Crystal	Functional	Remark	Migration barrier of the pair of substitutional Si and a vacancy on Ru sites (along [1-210]) [eV]	Migration barrier of the pair of substitutional Si and a vacancy on Ru sites (along [10-1-4]) [eV]
Si diffusion along the (20-21)[1-210] symmetric tilt grain boundary in hcp Ru	PBEsol	the same calculation in r2SCAN missed its lab check	1.37	2.65